Calculated properties

Si(100)-(2×1), with one OH and one H on each dimer, and every OH on the same side of the row, band of the Hf-Cl stretch of Cl bonded to Hf (2 modes per cell) at the reacting site after the step O-H* + HfCl4 → O-HfCl3* + HCl, 1.2 nm² cell / rev-vdW-DF2 (remark: not checked against measurements; the product may have lower forms) / infrared band strength per cell for out-of-plane polarisation: 25 km/mol